{"formula": "α-cristobalite SiO2(101) slab bearing 4.9 single silanols (≡Si-OH) per square nanometer of surface", "case": "band of the skeletal bend at N bonded to two C, Hf and Mg (mixed with the Hf-N stretch of N bonded to two C, Hf and Mg; one mode per cell) at the reacting site after the step Mg-O-H* + Hf(NMe2)4 → Mg-O-Hf(NMe2)3* + HNMe2 (earlier: MgCp2 binds at O-H and loses Cp as CpH, then H2O replaces the grafted group's Cp with OH, releasing CpH), cell area 1.6 nm²", "xc": "rev-vdW-DF2", "remark": "such values missed their lab check in r2SCAN+rVV10; the product may have lower forms", "harmonic wavenumber [1/cm]": 478}